Relaxed structures from a DFT study of the gas-phase protolysis BBr3 + CH3CH2OH → BBr2OCH2CH3 + HBr

They can include metastable forms and fragments. Learned potentials proposed many of the starting structures.

A free molecule (1 B, 2 Br, 2 C, 5 H and 1 O atoms, singlet), relaxed in ωB97X-D3(BJ):
11
pbc="F F F"
C 0.223 1.401 0.392
H 0.042 0.977 1.392
H -0.307 2.364 0.325
H 1.301 1.587 0.278
C -0.276 0.462 -0.689
H -1.349 0.249 -0.572
H -0.109 0.882 -1.691
O 0.46 -0.775 -0.664
B 0.142 -1.842 0.061
Br 1.288 -3.374 -0.023
Br -1.416 -1.93 1.192

The reactants' complex (1 B, 3 Br, 2 C, 6 H and 1 O atoms, singlet), relaxed in ωB97X-D3(BJ):
13
pbc="F F F"
Br -2.417 -1.02 1.427
B -1.325 -1.471 -0.168
Br -2.417 -1.623 -1.814
Br -0.092 -2.976 0.136
C 1.425 1.33 -0.12
H 2.058 0.792 -0.84
H 0.916 2.157 -0.64
H 2.071 1.77 0.654
C 0.438 0.395 0.54
H 0.922 -0.463 1.022
H -0.222 0.889 1.265
O -0.411 -0.217 -0.492
H -0.947 0.439 -0.969
